ωB97M-V//ωB97X-D3(BJ) gives the gas-phase dissociative ionization e⁻ + WO2(NH2)2 → WO2(NH2) + NH2⁺ + 2 e⁻ (remark: not checked against measurements) a 0 K thermochemical threshold energy of 15.40 eV. ωB97X-D3(BJ) predicts that the transition state for the gas-phase silylation reaction CuI + SiH₄ → Cu(SiH₃) + HI (singlet reaction channel) has a breaking Cu–I bond length of 2.46 Å, a Mayer bond order for the Cu-I bond being cleaved of 0.82, a breaking H–Si bond length of 2.51 Å, a Mayer bond order for the H-Si bond being cleaved of 0.13, a length of the developing copper–silicon bond of 2.29 Å and a Mayer bond order of the incipient Cu···Si bond of 0.82. optB88-vdW//rev-vdW-DF2 predicts that COOH(ads) → CO(ads) + OH(ads) on NiSi₂(111) with Si termination (remark: not checked against measurements) has a reaction energy with each species adsorbed separately of -0.41 eV. r²SCAN predicts that sphalerite ZnSe has a radial distance R of the 4 nearest Se atoms from Zn of 2.45 Å and a Zn–Se bond-stretching stiffness for each of the 4 Se atoms closest to Zn of 3.9 eV/Å². DD-PBE0 gives a substitutional fluorine impurity (F_O) in an amorphous oxide of In and Ga in the atomic ratio 1:1 (O position with first-shell Ga at 1.84, 1.86 Å and In at 2.08 Å in the undefected host, E_F at the CB minimum, (1/2)F₂ and (1/2)O₂ as energy references) (remark: a learned potential made the glass; not checked against measurements; one site in one model) a formation energy at charge +1 of -0.44 eV. transition-state theory on rev-vdW-DF2//r²SCAN+rVV10 gives the reaction HfCp(OMe)3 → Hf(C5H5)(OMe)2* + OMe* (HfCp(OMe)3 = (cyclopentadienyl)trimethoxohafnium) on W native oxide, modeled as a-WO₃ with 4.1 OH/nm² (surface cell area 1.46 nm², p = 10 Pa) (remark: this method missed its lab check on sticking probabilities; a lower path may exist; a structure isn't fully relaxed; one patch of a glass that a learned potential made; other bonds change too; the adsorbed molecule has a nearly broken bond; with estimated vibrations) a log10 of the rate constant from the adsorbed state in s⁻¹ at 250 °C of 8.7. r²SCAN+rVV10 predicts that the band of the umbrella of CH3 bonded to Si (one mode per cell) at the reacting site after the step SiH3CH3(g) → SiH2CH3* + H* (at neighbouring atoms of two dimers in one row (bare Ge and bare Ge)) on bare Si(001)-2×1 (slab model with a cell area of 2.4 nm²) (remark: not checked against measurements; this method's intensities are noisy on Si and Ge, and weak ones by twofold or more; the product may have lower forms) has an I_IR per cell (E ⊥ surface) of 0.9 km/mol. r²SCAN (VASP) predicts that interstitial O at the intrinsic stacking fault on (111) in Ru (Fm-3m) has a net atomic charge of O from Bader analysis, lowest-energy site in the fault of -0.9 e, a minimum O–Ru separation for the most stable site within the fault of 1.921 Å, an oxygen Bader net charge away from the fault (bulk-like site) of -1.0 e, a d_min(O–Ru) far from the fault of 2.058 Å and a relaxation volume far from the fault of 8.9 Å3.